Computed values

| compound | case | theory | remark | result |
|---|---|---|---|---|
| interstitially incorporated Ir in amorphous MgAl2O4 | charge +1, mean over cells | PBEsol on r2SCAN geometries | not checked against measurements; a learned potential made the glass; a lower path may be missing | effective migration barrier over 10 Å, measured from the lowest site 2.62 eV |
| gaseous SbI | name: antimony monoiodide | binary-encounter-Bethe (BEB) theory on G0W0 levels//ωB97X-D3(BJ) | not checked against measurements | total ionisation cross section σ_ion for 70 eV electrons 10.6 Å²; total ionisation cross section σ_ion for 100 eV electrons 9.49 Å²; total ionisation cross section σ_ion for 200 eV electrons 6.66 Å²; total ionisation cross section σ_ion for 500 eV electrons 3.56 Å²; total ionisation cross section σ_ion for 1000 eV electrons 2.08 Å² |
| hydroxylated m-HfO2(-111) with terminal and bridging OH coverages of 2.3 and 2.3 nm⁻² | Si atom (in C3H9Si; bonded to 3 C, and to O of the surface) of reacted SiMe3F (split into C3H9Si (on O) and F (on Hf)), coverage 0.76 per nm² | r2SCAN on r2SCAN+rVV10 geometries | other products may be lower | ground-state partial charge on Si from Bader analysis 2.89 e; Bader charge on core-ionised Si, counting the hole's positive charge 2.19 e; Bader electrons gained by the adsorbate upon core-hole creation (overestimates the charge transfer) 0.24 |
| initially clean InP(110) after adsorption of 8.2 Br atoms per nm² | 1.47 nm² cell | r2SCAN+rVV10 | a rebuilt layer, which a real surface needn't reach | average Bader charge on added Br atoms coordinated to 2 In -0.55 e; mean Br-In bond length for added bromine bonded to 2 In 2.744 angstrom |
| aqueous-phase oxidation of the germanium–silicon bond in GeH(OH)2-SiH3 (a model cluster for SiGe) using H2O2 as the oxidant along with HF | 3 further explicit waters, etchant at 1 mol/L, its parts already together, an alternative to the lowest path found, multistep oxidation | r2SCAN-D4/SMD//B3LYP-D4 | this method missed its lab check; ωB97M-V's barriers for Ge and SiGe are far above those from measured etch rates | activation free energy at 25 °C (largest rise from the reactants or any earlier minimum) 60.8 kJ/mol |
| an As dangling bond (backed by two Ga and one In) with S in place of the As near the interface of Al2O3 on In0.5Ga0.5As(110) | 0.6 Å into the In0.5Ga0.5As from interface 1, the upper (110) face of In0.5Ga0.5As against Al2O3 | r2SCAN | one site in one model; the defect moves or rebonds away from this site; not checked against measurements | passivation reaction energy (negative if exothermic) exchanging atoms with orthorhombic S8 and grey As (Fermi level at mid-gap of In0.5Ga0.5As) -0.61 eV |
| oxygen diffusion from below toward the Cu(111) surface | the most weakly bound atom of an adsorbed layer of 5.9 O atoms/nm² (3 per cell), with the others left on the surface, from its most stable site 2.15 to 4.3 Å deep to that up to 2.15 Å deep | RPBE on rescaled rev-vdW-DF2 geometries | not checked against measurements; metastable, as a structure with another adatom moved lies lower; a lower minimum on the inner side makes the barrier from there higher; the saddle leads to a state with another adatom moved | ZPE-uncorrected overall barrier 0.30 eV |
| organosilicate glass (SiCOH) with CH3/Si = 1/3 (Si30C10O55H30 model) | reaction Si-CH3 + HBr → Si-Br + CH4 of one molecule with one Si-CH3 bond, at one 1.84 Å bond picked for a low product, with the attacked Si bonded to 3 O and 1 C, and the leaving C to 3 H and 1 Si at angles of 111°, 111° and 111° to the bond | transition-state theory on r2SCAN+rVV10 | not checked against measurements; the glass is a bond-switching model; no tunnelling or back reaction | log₁₀ A (pre-exponential factor A in s⁻¹, with zero-point correction, 900 °C) 11.6 |